First-principles data

When a neutral native Sn interstitial (Sn_i) in tetragonal platinum tin antimonide (Pt9Sn2Sb) (P4/mmm, #123) (24-atom supercell, referenced to the pure elements) is calculated with r2SCAN (remark: doubtful), the formation energy E_f is 8.12 eV. We ran r2SCAN on a neutral missing As atom (VAs) in orthorhombic Al4P2AsSb (Amm2, #38) (calculated in a cell of 32 atoms) and found that its average outward displacement of the defect's nearest neighbors is -0.112 Å and its largest displacement of a host atom is 0.311 Å.